| crystal | case | functional | remark | mixing energy relative to isostructural HfSn3Se8 and HfSn3S8 sheets [meV atom⁻¹] |
|---|---|---|---|---|
| HfSn3Se6S2 | sheet | DFT-PBE | doubtful: it includes the strain energy of another functional's geometry | -1.146 |